{"compound": "a-SiCN:H with 39 at.% H (modeled as Si₃₆N₂₂C₂₈H₅₄)", "system": "reaction Si-N + NH3 → Si-NH2 + H-N of one molecule with one Si-N bond, for cleavage of one typical 1.72 Å bond between the attacked Si center with 3 N and 1 C ligands and a leaving N shared by 1 H and 2 Si at 118 and 128 degrees to that bond", "method": "transition-state theory on r²SCAN+rVV10", "remark": "not checked against measurements; the glass is a bond-switching model; other bonds change too; the highest of 2 saddles; rough, as the saddle's unstable mode wasn't resolved; no tunnelling or back reaction", "log10 of the pre-exponential factor in s⁻¹ at 900 °C, including the zero-point contribution": 11.3}